DFT results

- NV [P-6m2, #187], Ni in solid solution, rich limits from the elemental reference phases or the onset of spontaneous vacancy formation, neglecting secondary compound phases: r2SCAN meta-GGA (remark: this method missed its lab check; this route is in doubt) equilibrium activation energy for diffusion by the N vacancy mechanism, relative to its most stable site (V-rich limit) 4.64 eV, activation energy for N-vacancy-mediated diffusion at equilibrium under N-rich conditions, referenced to the most stable site 12.77 eV
- NNb [P-6m2, #187], Rh in solid solution, rich limits from the elemental reference phases or the onset of spontaneous vacancy formation, neglecting secondary compound phases: PBEsol on r2SCAN geometries (remark: the same calculation in r2SCAN missed its lab check; this route is in doubt) equilibrium activation energy Q for diffusion via N vacancies in the Nb-rich limit, measured from its lowest-energy site 6.82 eV, activation energy for N-vacancy-mediated diffusion at equilibrium under N-rich conditions, referenced to the most stable site 14.80 eV